Computed values

Q: What does a mean-field microkinetic model on r2SCAN+rVV10//rev-vdW-DF2 (worse than guessing on published processes) give for thermal atomic layer deposition of Mo on Mo(110) using Mo(C6H6)(CO)3, O3 and H2, pulsed in that order (doses: 10 Pa for 2 s then 100 Pa for 10 s then 100 Pa for 10 s, with 5 s purges) (remark: this model missed its lab check; the model has no sink for the precursor's carbon, so any that stays limits growth; saturation is unsure, as dense layers rebuild the surface; no growth of Mo, with solid MoO2 favoured; that may be false, as this functional puts deposition too far uphill; the lack of growth may be false, as a ligand can't leave in the model)?
A: The net Mo growth per cycle (100 °C) is 0.00 atoms/nm² and the net Mo growth per cycle (200 °C) is 0.00 atoms/nm².